Calculated properties

Within r2SCAN, Co5Pt4 (space group I4/mmm) is found to have a shear modulus of elasticity of 89 GPa and an elastic modulus of 236 GPa.

BaSrCeO₄ (space group Pmc2₁) was studied in r2SCAN, where its shear modulus of elasticity equals 43 GPa and its elastic modulus equals 112 GPa.

MgCdSb₄ (space group F222) was studied in r2SCAN+rVV10, where its shear modulus of elasticity equals 15 GPa and its elastic modulus equals 39 GPa.

Within r2SCAN, LiC₆ (space group P6₃/mmc) is found to have a shear modulus of elasticity of 125 GPa and an elastic modulus of 297 GPa.

YIn₅O₂ (space group P-3m1) was studied in r2SCAN, where its shear modulus of elasticity equals 12 GPa and its elastic modulus equals 33 GPa.

Zn₂GaAl (space group R3m) was studied in r2SCAN+rVV10, where its shear modulus of elasticity equals 16.7 GPa and its elastic modulus equals 47.1 GPa.

Within r2SCAN+U, Cu₂MgTiO₄ (space group C2/m) is found to have a shear modulus of elasticity of 53 GPa and an elastic modulus of 142 GPa.

K₂FeGeO₄ (space group I-4) was studied in r2SCAN+U, where its shear modulus of elasticity equals 30 GPa and its elastic modulus equals 78 GPa.

Within r2SCAN+D4, ZrPo₂Te₃ (space group Cmcm) is found to have a shear modulus of elasticity of 10 GPa and an elastic modulus of 26 GPa.

Sc₈O₅N (space group P4/mmm) was studied in PBEsol, where its shear modulus of elasticity equals 96 GPa and its elastic modulus equals 240 GPa.

Within r2SCAN, MgBe₁₃Te₁₄ (space group P3) is found to have a shear modulus of elasticity of 38 GPa and an elastic modulus of 93 GPa.

Ba₇Ru₈O₂₄ (space group Pm-3m) was studied in r2SCAN, where its shear modulus of elasticity equals 105 GPa and its elastic modulus equals 262 GPa.

Within r2SCAN, ScTaCo₂Bi₂ (space group I-42d) is found to have a shear modulus of elasticity of 71 GPa and an elastic modulus of 180 GPa.

Sr3Cu2O5 (space group Immm) was studied in r2SCAN+U, where its shear modulus of elasticity equals 65 GPa and its elastic modulus equals 163 GPa.

Al3SiCN3 (space group Pmn21) was studied in r2SCAN, where its shear modulus of elasticity equals 141 GPa and its elastic modulus equals 346 GPa.

Within r2SCAN, Mg2GaSbN4 (space group I-42m) is found to have a shear modulus of elasticity of 74 GPa and an elastic modulus of 189 GPa.

Within r2SCAN+rVV10, GeSb2Te4 (space group R3m) is found to have a shear modulus of elasticity of 22 GPa and an elastic modulus of 53 GPa.

Within r2SCAN, Ru2InGa4Al (space group Pnnm) is found to have a shear modulus of elasticity of 67 GPa and an elastic modulus of 168 GPa.

Within r2SCAN, Si₁₂C₁₃P (space group I-4) is found to have a shear modulus of elasticity of 188 GPa and an elastic modulus of 443 GPa.

Within r2SCAN, CaScB3O7 (space group Cmm2) is found to have a shear modulus of elasticity of 123 GPa and an elastic modulus of 308 GPa.

Within r2SCAN, MnZn₃ (space group P6₃/mmc) is found to have a shear modulus of elasticity of 46 GPa and an elastic modulus of 119 GPa.

Within r2SCAN, Zn₂Si₂SbAs₃ (space group C2) is found to have a shear modulus of elasticity of 44 GPa and an elastic modulus of 110 GPa.

Within r2SCAN, Gd₂CoOsB₄ (space group P2₁/m) is found to have a shear modulus of elasticity of 111 GPa and an elastic modulus of 274 GPa.

Within r2SCAN, orthorhombic NaTaO3 (space group Pnma) is found to have a shear modulus of elasticity of 103 GPa and an elastic modulus of 247 GPa.